Computed values

## orthorhombic Al<sub>2</sub>Mo<sub>3</sub>O<sub>12</sub>, Nb incorporated on the Mo sublattice (Nb<sub>Mo</sub>), defect on 8d at 0.15, 0.1, 0.38, under the growth conditions where it forms most easily
r2SCAN with HSE06 band edges results
defect formation enthalpy with the Fermi energy at midgap: 1.64 eV